DFT results

Task: estimate the r2SCAN+rVV10 result for substitutional iodine on the tellurium site (ITe) (site 2 of 5) in ordered PtS₀.₇₅Te₁.₂₅ (P3m1) (1 in 20).
Answer: ΔE_sub 0.60 eV

Task: estimate the HSE06 result for a (1 0 0) slab of LaSeCl (Pnma) (11.3 Å film).
Answer: calculated minimum direct band gap 2.300 eV

Task: estimate the HISS result for a neutral rhodium vacancy (VRh) (4-fold site) in scandium rhodium arsenide ScRh₆As₄ (P6̄m2) (33-atom cell).
Answer: DOS within ~0.4 eV of EF 0.357 states/eV per atom

Q: What does HSE06 give for a neutral Cu vacancy (next to 2 Cu and 10 Pd) in Pd7Cu3 (C2/m) (30-atom cell, Pd-rich) (remark: doubtful: it includes the strain energy of another functional's geometry)?
A: The defect formation energy is 1.12 eV.

Q: What does r2SCAN give for substitutional silicon on the antimony site (SiSb) in rhodium zinc antimonide Rh₄Zn₃Sb (I4/mmm) (1 in 4)?
A: The DOS within ~0.4 eV of EF is 0.250 states/eV per atom.

Task: estimate the PBEsol result for the hafnium aluminum nitride Hf₆AlN (R3̄).
Answer: lowest optical-branch frequency at the BZ center (negative for an imaginary mode) 61.68 cm-1

Task: estimate the PBEsol result for a neutral native aluminum interstitial (Alᵢ) in indium aluminum phosphide In₄Al₃P₇ (R3m) (42-atom cell, from the pure elements).
Answer: defect formation energy 2.76 eV

Q: What does HSE06 give for a (100) film of Zr2Ni2Sb (about 10 Å thick (on the ordered crystal's own axes), with Au for the outermost Ni)?
A: The electron work function is 4.15 eV.

Task: estimate the r2SCAN result for substitutional lanthanum on the hafnium site (LaHf) (13-fold site) in hafnium telluride Hf₅Te₄ (I4/m) (20% La).
Answer: lattice parameter c 3.958 Å, average nearest-neighbor distance at the 13-coordinate dopant site 3.544 Å and change in average atomic volume 12.31 %

Task: estimate the r2SCAN result for a (100) film of YIr2P2 (about 8 Å thick (on the ordered crystal's own axes), with Pt for the outermost Ir).
Answer: electron work function 4.39 eV

Q: What does HLE16 give for a (0 1 0) slab of ordered AlAs₀.₅Sb₀.₅ (Pmc2₁) (21.7 Å film)?
A: The E_vac − E_VBM is 6.02 eV.

Q: What does PBEsol+DMFT give for the (010) surface of Zr2CoS4 (Cm) (8.9 Å film)?
A: The long-time d-shell moment in the paramagnet (maximum over sites) is 1.578 μ_B and the largest instantaneous d-shell magnetic moment is 1.818 μ_B.